compound, system, theory, remark, log10 of the Cu(111)/SiO2 uptake rate ratio at 150 °C, log10 of the Cu(111)/SiO2 uptake rate ratio at 250 °C, log10 of the Cu(111)/SiO2 uptake rate ratio at 350 °C
"bare copper(111) versus amorphous SiO2, OH coverage 4.1 nm⁻²", "initial uptake of HfI4 after the inhibitor trimethoxy(propyl)silane (100 Pa; a full layer wherever it stays), precursor partial pressure 10 Pa", transition-state theory on rev-vdW-DF2//r2SCAN+rVV10 (no better than guessing on published processes), "this method missed its lab check on sticking probabilities; first steps on ideal surfaces, not a film's selectivity; one patch of a glass that a learned potential made; the reference surface relaxed to a lower form; the slab has a lower form; this approach missed its lab check on selectivity; uptake on Cu(111) may be too high", 0.0, 0.0, -0.8